Computed values

crystal, symmetry, case, theory, remark, γ_surf [J m-2], lab value
tetragonal zirconium oxide(100) surface, -, 12.7 Å thick, DFT (PBE), -, 1.17, "ZrO2 (tetragonal, P42/nmc): mean surface energy = 0.9 J/m² (powder, nanostructure, surface enthalpy, nanocrystalline, area from XRD crystallite size, oxide melt solution calorimetry)"
zinc telluride(110) surface, -, 10.7 Å thick, r2SCAN+D3(BJ), doubtful: it includes the strain energy of another functional's geometry, 0.46, "surface energy = 0.56 J/m² ((110) face, fracture energy, fracture experiments)"
alpha-cristobalite silicon dioxide(001) surface, -, 8.7 Å thick, MACE-MPA-0 (machine-learned potential), -, 1.90, SiO2 (phase not stated): mean surface energy = 0.3 J/m²
SnGeSb2Te5(010) surface, #8, 9.3 Å thick, DFT (LDA), doubtful: it includes the strain energy of another functional's geometry, 0.34, -
MgLaHg2, Fm-3m, "(110) surface, 7.9 Å film", DFT (PBE), -, 0.73, -
TiNbO4(010) surface, #65, 6.8 Å thick, RPBE, doubtful: it includes the strain energy of another functional's geometry, 0.36, -
TiPdGe(10-10) surface, #189, 3.8 Å thick, PET-OMAD-S (machine-learned potential), -, 1.86, -
GeSc2Se2Te2(100) surface, #44, 5.6 Å thick, PET-OMAD-S+D3(BJ) (machine-learned potential), -, 0.50, -